DFT results

Zr₃NiAu₂Zn₃ [P-62m] by r2SCAN => electric field gradient Vzz at Zr 2.97 ×10²¹ V/m², (Vxx − Vyy)/Vzz at the Zr site 0.64, Zr quadrupolar coupling constant CQ (absolute value) 12.6 MHz, highest Zr NQR frequency 3.54 MHz, electric field gradient Vzz at Ni 0.68 ×10²¹ V/m², (Vxx − Vyy)/Vzz at the Ni site 0.00